CaIn₇MgSr (space group P4̄m2, no. 115); BEEF-vdW; N(E) within ~0.4 eV of EF 0.341 states/eV per atom
As₂Sc₃Se (space group C2/c, no. 15); DFT (r2SCAN); N(E) within ~0.4 eV of EF 0.336 states/eV per atom; energy relative to the Immm ordering -0.268 meV atom⁻¹
Nb₇Ni₆ mu phase, -2% uniaxial strain along [1-100]; DFT (r2SCAN); N(E) within ~0.4 eV of EF 0.964 states/eV per atom; E_strained − E_unstrained 4.883 meV atom⁻¹; applied uniaxial stress (σ > 0 for tension) -5.217 GPa
MgNi₂Zr (space group Fm3̄m, no. 225); DFT-PBEsol; N(E) within ~0.4 eV of EF 0.731 states/eV per atom
Ga₁₂Mo (space group Im3̄, no. 204); AM05; N(E) within ~0.4 eV of EF 0.321 states/eV per atom
P₄PdSn₃ (space group Amm2, no. 38); BEEF-vdW; N(E) within ~0.4 eV of EF 0.288 states/eV per atom
Sb4MnSe8 (space group R-3m), +1.6% biaxial strain in the (0001) plane; MS0; N(E) within ~0.4 eV of EF 0.387 states/eV per atom; spin polarisation of the electronic states near the Fermi level 11.54 %; highest spin magnetic moment among all atomic sites 4.117 Bohr magnetons
NbSe₅Te₃W₃ (space group P3m1, no. 156), -3% uniaxial strain along [0001]; MGGAC; N(E) within ~0.4 eV of EF 0.218 states/eV per atom
indium(I) selenide (In₂Se) (space group Pnnm, no. 58), at 2 GPa; HLE17; N(E) within ~0.4 eV of EF 0.276 states/eV per atom
Al₄Co₅Nb₂Ni (space group I4/mmm, no. 139); OFR2; N(E) within ~0.4 eV of EF 0.558 states/eV per atom
Ni₂Pt₇ (space group P3̄1m, no. 162), spins alternating (0001) planes; DFT-PBEsol; N(E) within ~0.4 eV of EF 1.543 states/eV per atom; highest spin magnetic moment among all atomic sites 0.723 Bohr magnetons; E − E(FM start) 24.17 meV per Ni atom
anticotunnite magnesium silicide, +1.6% uniaxial strain along [001], other dimensions held; DFT (r2SCAN); N(E) within ~0.4 eV of EF 0.172 states/eV per atom; E_strained − E_unstrained 2.088 meV atom⁻¹; applied uniaxial stress (σ > 0 for tension) 2.118 GPa